DFT results

[r²SCAN's bands with HSE06's correction to the gap (with spin-orbit coupling)] InTiTaO6 (space group #102), temperature: 300, doping: 19: calculated band gap with SOC (negative for band overlap) = 3.91 eV
[r²SCAN's bands with HSE06's correction to the gap (with spin-orbit coupling)] Na3VS4 (sodium tetrathiovanadate) (space group #217), temperature: 600, doping: 21: calculated band gap with SOC (negative for band overlap) = 1.94 eV
[DFT (r2SCAN)] LiBeP (space group #129), temperature: 600, doping: 20: calculated band gap with SOC (negative for band overlap) = 1.54 eV
[r²SCAN's bands with HSE06's correction to the gap (with spin-orbit coupling)] SnS2 (stannic sulfide) (space group #166), temperature: 600, doping: 20: calculated band gap with SOC (negative for band overlap) = 1.96 eV
[r²SCAN's bands with HSE06's correction to the gap (with spin-orbit coupling)] Pt2TeI2 (space group #119), temperature: 300, doping: 19: calculated band gap with SOC (negative for band overlap) = 1.21 eV
[r²SCAN's bands with HSE06's correction to the gap (with spin-orbit coupling)] RbAuTe (space group #51), temperature: 600, doping: 20: calculated band gap with SOC (negative for band overlap) = 1.39 eV
[r²SCAN's bands with HSE06's correction to the gap (with spin-orbit coupling)] KBaP (space group #216), temperature: 300, doping: 20: calculated band gap with SOC (negative for band overlap) = 1.78 eV
[DFT (r2SCAN)] Hg3Te2S (space group Imm2), temperature: 300, doping: 20: calculated band gap with SOC (negative for band overlap) = 0.05 eV
[r²SCAN's bands with HSE06's correction to the gap (with spin-orbit coupling)] Tl2PtCl6 (thallous chloroplatinate) (space group #225), temperature: 600, doping: 21: calculated band gap with SOC (negative for band overlap) = 2.51 eV
[DFT (r2SCAN)] CaAuBi (space group #186): calculated band gap with SOC (negative for band overlap) = -0.47 eV
[r²SCAN's bands with HSE06's correction to the gap (with spin-orbit coupling)] NaSbTe2 (space group #166), temperature: 300, doping: 21: calculated band gap with SOC (negative for band overlap) = 0.99 eV
[DFT (r2SCAN)] LiMgP (space group #129), temperature: 600, doping: 20: calculated band gap with SOC (negative for band overlap) = 2.03 eV
[DFT (r2SCAN)] CaNd3ON3 (space group P4/mmm), temperature: 600, doping: 20 (remark: 4f levels left out): calculated band gap with SOC (negative for band overlap) = 0.22 eV
[DFT (r2SCAN)] PdCl2 (palladous chloride) (space group #15), temperature: 600, doping: 21: calculated band gap with SOC (negative for band overlap) = 0.98 eV
[r²SCAN's bands with HSE06's correction to the gap (with spin-orbit coupling)] ordered PtSe0.5S0.5 (space group #115), temperature: 300, doping: 20: calculated band gap with SOC (negative for band overlap) = 1.29 eV
[DFT (r2SCAN)] RbK2As (space group #225), temperature: 600, doping: 21: calculated band gap with SOC (negative for band overlap) = 1.30 eV
[r²SCAN's bands with HSE06's correction to the gap (with spin-orbit coupling)] NaBiSe2 (space group #166), temperature: 300, doping: 20: calculated band gap with SOC (negative for band overlap) = 1.10 eV
[DFT (r2SCAN)] PrP (space group Fm-3m) (remark: 4f levels left out): calculated band gap with SOC (negative for band overlap) = -0.56 eV